First-principles data

Calculations on Pt1 S3 Se1 Ti1 (space group P3m1) with rVV10 yield a density of states within about 0.4 eV of the Fermi level of 0.361 states/eV per atom.

Calculations on a Cu1 In3 La1(100) slab (space group I4mm) (d_slab = 9.0 Å) with WC (remark: doubtful: it includes the strain energy of another functional's geometry) yield a surface energy of 1.06 J/m2.